Computed values

With HSE06+D3, we obtain for SiGeS4 (P21) a mean distance from S to its 2 nearest neighbours of 2.173 Å.